Ir2LaPSn (P4/nmm) by r2SCAN → per-atom electron population of the occupied La(5d) states 2.2, occupied La 5d band centre relative to EF -3.08 eV, per-atom electron population of the occupied La(4f) states 0.2, occupied La 4f band centre relative to EF -2.13 eV, per-atom electron population of the occupied Ir(5d) states 8.0, occupied Ir 5d band centre relative to EF -3.18 eV
As2AuSn (C2/m) by r2SCAN → per-atom electron population of the occupied As(4s) states 1.7, occupied As 4s band centre relative to EF -11.29 eV, per-atom electron population of the occupied As(4p) states 3.3, occupied As 4p band centre relative to EF -3.99 eV
UAu2 (P6/mmm) by r2SCAN → per-atom electron population of the occupied U(6d) states 2.9, occupied U 6d band centre relative to EF -2.90 eV, per-atom electron population of the occupied U(5f) states 2.9, occupied U 5f band centre relative to EF -0.84 eV, per-atom electron population of the occupied Au(5d) states 9.5, occupied Au 5d band centre relative to EF -4.85 eV
CaNiO9P2Sn (Pnma) by r2SCAN+U → per-atom electron population of the occupied P(3p) states 1.0, DOS-weighted average of E − E_VBM over occupied P 3p states -5.85 eV, per-atom electron population of the occupied O(2p) states 5.1, DOS-weighted average of E − E_VBM over occupied O 2p states -3.48 eV
CaMgZn (Pnma) by r2SCAN → per-atom electron population of the occupied Zn(3d) states 10, occupied Zn 3d band centre relative to EF -7.36 eV
GaNTa3 (Cmcm) by r2SCAN → per-atom electron population of the occupied Ta(5d) states 3.8, occupied Ta 5d band centre relative to EF -3.07 eV, per-atom electron population of the occupied Ga(4s) states 1.1, occupied Ga 4s band centre relative to EF -7.98 eV, per-atom electron population of the occupied Ga(4p) states 2.4, occupied Ga 4p band centre relative to EF -3.59 eV
Y2Mn4Al3C3 (C2/c) by r2SCAN → per-atom electron population of the occupied Y(4d) states 2.2, per-atom electron population of the occupied Mn(3d) states 5.6, occupied Mn 3d band centre relative to EF -2.63 eV, per-atom electron population of the occupied Al(3p) states 2.4, occupied Al 3p band centre relative to EF -3.14 eV, per-atom electron population of the occupied C(2p) states 3.4
C8H18N4O6 (P2_1/c) by r2SCAN+rVV10 → per-atom electron population of the occupied N(2p) states 3.6, DOS-weighted average of E − E_VBM over occupied N 2p states -4.57 eV